Computed values

monoclinic Ga3AlB4N8 (Cm), neutral gallium vacancy (V_Ga) (site 1 of 2), 32 atoms per supercell by DFT (LDA) -> total spin magnetic moment of the cell 1.003 Bohr magnetons, highest spin moment of any atom 0.332 Bohr magnetons
rhombohedral Sr3CaIrO6 (R-3c), phosphorus replacing oxygen (P_O), 1 in every 24 substituted by DFT (PBEsol) (remark: doubtful: the moment doesn't fit the electron count, so bands are partly filled on this k-mesh) -> total spin magnetic moment of the cell 2.889 Bohr magnetons, highest spin moment of any atom 0.464 Bohr magnetons
RbLiSnF6 (P312), neutral H interstitial, 27-atom cell by DFT (PBEsol) -> total spin magnetic moment of the cell 1 Bohr magnetons
monoclinic InAlN2 (Pm), carbon replacing nitrogen (C_N) (site 3 of 8), 1 in every 16 substituted by DFT (PBEsol) -> total spin magnetic moment of the cell 0.999 Bohr magnetons, highest spin moment of any atom 0.227 Bohr magnetons
orthorhombic Ba3ZrTi2O9 (Amm2), hydrogen replacing oxygen (H_O) (next to 1 Ti), 1 in every 18 substituted by r2SCAN+D3(BJ)-ATM (remark: doubtful: the moment doesn't fit the electron count, so bands are partly filled on this k-mesh) -> total spin magnetic moment of the cell 0.874 Bohr magnetons, highest spin moment of any atom 0.302 Bohr magnetons
A-site-ordered spinel CuInCr4S8, arsenic replacing sulfur (As_S) (next to 3 Cr and 1 In), 1 in every 16 substituted by GAM -> total spin magnetic moment of the cell 23 Bohr magnetons, highest spin moment of any atom 3.231 Bohr magnetons
orthorhombic WMoSSe3 (Pmm2), neutral molybdenum on the selenium site (Mo_Se) (site 2 of 3), 48 atoms per supercell by TASK -> total spin magnetic moment of the cell 1.999 Bohr magnetons, highest spin moment of any atom 2.263 Bohr magnetons
HfTi3O8 (Immm), F substituting for O (site 2 of 3), 1 in 32 by DFT (r2SCAN) -> total spin magnetic moment of the cell 1 Bohr magnetons, highest spin moment of any atom 0.120 Bohr magnetons
chalcopyrite MgSiAs2 (I-42d), Ru substituting for Mg, 1 in 10 by DFT (LDA) (remark: doubtful: the moment doesn't fit the electron count, so bands are partly filled on this k-mesh) -> total spin magnetic moment of the cell 1.85 Bohr magnetons, highest spin moment of any atom 0.906 Bohr magnetons
tetragonal Rb2KTeH (P4/mmm), arsenic replacing tellurium (As_Te), 1 in every 8 substituted by PBEsol+SOC -> total spin magnetic moment of the cell 0.912 Bohr magnetons, highest spin moment of any atom 0.283 Bohr magnetons, maximum absolute site-resolved orbital moment m_orb 0.014 Bohr magnetons
tetragonal RbK2Mn2F7 (I4/mmm), gallium replacing manganese (Ga_Mn), 1 in every 4 substituted by SCAN+rVV10 (remark: not the ground state; doubtful: the moment doesn't fit the electron count, so bands are partly filled on this k-mesh) -> total spin magnetic moment of the cell 15.88 Bohr magnetons, highest spin moment of any atom 4.611 Bohr magnetons
tetragonal AgInSe2, chromium replacing indium (Cr_In), 1 in every 8 substituted by DFT (r2SCAN) -> total spin magnetic moment of the cell 3 Bohr magnetons, highest spin moment of any atom 3.184 Bohr magnetons
Cs2MoOCl5 (I4mm), F substituting for O, 1 in 4 by DFT (r2SCAN) -> total spin magnetic moment of the cell 5 Bohr magnetons, highest spin moment of any atom 1.195 Bohr magnetons
rhombohedral Y6UO12 (R-3), neutral yttrium self-interstitial (Y_i), 38 atoms per supercell by LDA+U -> total spin magnetic moment of the cell 3 Bohr magnetons, highest spin moment of any atom 1.496 Bohr magnetons
Zn7S2Se5 (Cm), neutral Zn vacancy (site 6 of 7), 42-atom cell by WC (remark: doubtful: the moment doesn't fit the electron count, so bands are partly filled on this k-mesh) -> total spin magnetic moment of the cell 0.860 Bohr magnetons, highest spin moment of any atom 0.172 Bohr magnetons
rhombohedral Tl2ZrBr6 (R-3), lead replacing thallium (Pb_Tl), 1 in every 8 substituted by DFT (LDA) (remark: doubtful: the moment doesn't fit the electron count, so bands are partly filled on this k-mesh) -> total spin magnetic moment of the cell 0.842 Bohr magnetons, highest spin moment of any atom 0.189 Bohr magnetons
rhombohedral CsBr3 (R-3m), selenium replacing bromine (Se_Br) (2-fold site), 1 in every 24 substituted by DFT (PBEsol) -> total spin magnetic moment of the cell 1 Bohr magnetons, highest spin moment of any atom 0.468 Bohr magnetons
rhombohedral K2TlGaF6 (R-3), selenium replacing fluorine (Se_F), 1 in every 18 substituted by DFT (PBEsol) -> total spin magnetic moment of the cell 1 Bohr magnetons, highest spin moment of any atom 0.443 Bohr magnetons
orthorhombic CaV2O5 (Pmmn), scandium replacing vanadium (Sc_V), 1 in every 8 substituted by DSH -> total spin magnetic moment of the cell 0.000 Bohr magnetons, highest spin moment of any atom 0.824 Bohr magnetons
monoclinic CrHfCN (Cm), neutral nitrogen vacancy (V_N), 32 atoms per supercell by DFT (r2SCAN) (remark: doubtful: the moment doesn't fit the electron count, so bands are partly filled on this k-mesh) -> total spin magnetic moment of the cell 0.749 Bohr magnetons, highest spin moment of any atom 2.426 Bohr magnetons
tetragonal AgZn2InS4 (I-42m), copper replacing zinc (Cu_Zn), 1 in every 10 substituted by DFT (PBEsol) (remark: doubtful) -> total spin magnetic moment of the cell 0.183 Bohr magnetons, highest spin moment of any atom 0.058 Bohr magnetons
orthorhombic InAl3P3As (Pmm2), neutral aluminum vacancy (V_Al) (site 3 of 3), 32 atoms per supercell by DFT (r2SCAN) (remark: doubtful: the moment doesn't fit the electron count, so bands are partly filled on this k-mesh) -> total spin magnetic moment of the cell 1.667 Bohr magnetons, highest spin moment of any atom 0.386 Bohr magnetons
monoclinic In3AlAs4 (Cm), titanium replacing aluminum (Ti_Al) (site 2 of 2), 1 in every 6 substituted by DFT (PBEsol) (remark: doubtful: the moment doesn't fit the electron count, so bands are partly filled on this k-mesh) -> total spin magnetic moment of the cell 0.778 Bohr magnetons, highest spin moment of any atom 0.611 Bohr magnetons
orthorhombic AgC6F5 (Cmcm), boron replacing carbon (B_C) (site 1 of 4), x_B = 4.17% by rev-vdW-DF2 -> total spin magnetic moment of the cell 1 Bohr magnetons, highest spin moment of any atom 0.147 Bohr magnetons
tetragonal Cd4FeOSe4 (I-4), neutral cadmium vacancy (V_Cd), 30 atoms per supercell by HISS -> total spin magnetic moment of the cell 14 Bohr magnetons, highest spin moment of any atom 3.979 Bohr magnetons
cubic MgMnCr4Se8 (F-43m), neutral magnesium self-interstitial (Mg_i), 28 atoms per supercell by LDA+U -> total spin magnetic moment of the cell 36 Bohr magnetons, highest spin moment of any atom 4.403 Bohr magnetons
rhombohedral Sc3In2Al3N8 (R3m), zirconium replacing scandium (Zr_Sc) (site 3 of 3), x_Zr = 16.7% by DFT (PBEsol) (remark: doubtful) -> total spin magnetic moment of the cell 0.238 Bohr magnetons, highest spin moment of any atom 0.067 Bohr magnetons
hexagonal SrAl2O4 (P6_3), phosphorus replacing oxygen (P_O) (site 2 of 4), 1 in every 24 substituted by MS-PBEl -> total spin magnetic moment of the cell 1 Bohr magnetons, highest spin moment of any atom 0.327 Bohr magnetons
trigonal Cd2ZnS2Te (P3m1), neutral cadmium vacancy (V_Cd) (site 1 of 4), 36 atoms per supercell by DSH (remark: doubtful: a missing or small moment may come from starting with too little spin, or none) -> total spin magnetic moment of the cell 0.000 Bohr magnetons, highest spin moment of any atom 0.002 Bohr magnetons
trigonal Hf2SSe3 (P3m1), tantalum replacing hafnium (Ta_Hf) (next to 3 S and 3 Se), 1 in every 8 substituted by DFT (LDA) (remark: doubtful: the moment doesn't fit the electron count, so bands are partly filled on this k-mesh) -> total spin magnetic moment of the cell 0.587 Bohr magnetons, highest spin moment of any atom 0.232 Bohr magnetons
CaTlTeI, sulfur replacing iodine (S_I) in a sheet, 1 in every 9 substituted by r2SCAN+D3(BJ) -> total spin magnetic moment of the cell 1 Bohr magnetons, highest spin moment of any atom 0.462 Bohr magnetons
orthorhombic Ba2WO5 (Pnma), gold replacing tungsten (Au_W), 1 in every 4 substituted by BEEF-vdW -> total spin magnetic moment of the cell 1.002 Bohr magnetons, highest spin moment of any atom 0.149 Bohr magnetons